{"formula": "Ti₂PtCuAl₂", "sg": "#187", "case": "Mn on the Ti site, 1 of 16 replaced", "xc": "r²SCAN+rVV10", "remark": "doubtful: the cells may be in different spin or electronic states, so their differences needn't come from the stated change", "DOS within ~0.4 eV of E_F [states/eV per atom]": 0.587, "spin polarization around the Fermi energy [%]": -4.70, "M_tot per cell [μB]": 3.545}
{"formula": "La₁₃Zn₂", "sg": "#2", "xc": "DFT-HSE06", "DOS within ~0.4 eV of E_F [states/eV per atom]": 1.101}
{"formula": "PdCuAl2", "sg": "Fm-3m", "case": "Au substituting for Pd, 1 in 8", "xc": "DFT-r2SCAN", "DOS within ~0.4 eV of E_F [states/eV per atom]": 0.194}
{"formula": "SrRh₆SiAs₃", "sg": "#187", "case": "neutral As antisite on the Rh site (12-fold site), simulation box of 33 atoms", "xc": "OFR2", "DOS within ~0.4 eV of E_F [states/eV per atom]": 0.465}
{"formula": "Nb15Rh", "sg": "Pm-3m", "case": "Ta substituting for Nb (site 4 of 4), 1 in 30", "xc": "DFT-r2SCAN", "DOS within ~0.4 eV of E_F [states/eV per atom]": 1.114}
{"formula": "Ba2CaAu", "sg": "R3m", "case": "neutral Ba vacancy (12-fold site), 28-atom cell", "xc": "HISS", "DOS within ~0.4 eV of E_F [states/eV per atom]": 0.928}
{"formula": "Ni₄Ga₃Ge", "sg": "#146", "xc": "r²SCAN+rVV10", "DOS within ~0.4 eV of E_F [states/eV per atom]": 0.273}
{"formula": "Y₆In₃O₂", "sg": "#139", "xc": "DFT-r2SCAN", "DOS within ~0.4 eV of E_F [states/eV per atom]": 0.474}
{"formula": "PtCuAl2", "sg": "Fm-3m", "xc": "TM", "DOS within ~0.4 eV of E_F [states/eV per atom]": 0.214}
{"formula": "Nb₃Cr", "sg": "#225", "case": "Ti on the Cr site, 1 of 8 replaced", "xc": "r²SCAN+SOC", "DOS within ~0.4 eV of E_F [states/eV per atom]": 1.262}
{"formula": "TaTiMo2Al12", "sg": "Fmmm", "case": "Ge substituting for Al (next to 8 Al and 4 Mo), 1 in 24", "xc": "DFT-r2SCAN", "DOS within ~0.4 eV of E_F [states/eV per atom]": 0.342}
{"formula": "LaAg₂Al₂", "sg": "#67", "case": "Pt on the Ag site (4-fold site), 1 of 12 replaced", "xc": "DFT-HSE06", "DOS within ~0.4 eV of E_F [states/eV per atom]": 0.487}